formula & system & method & shortest interfacial N-Zr bond, adsorbate N to substrate Zr [Å] \\
\hline
pyridine adsorbed on fluorinated monoclinic ZrO2(001), with 7.5 bridging F per nm² & undissociated, 0.93 molecules/nm² & r2SCAN+rVV10 & 2.41 \\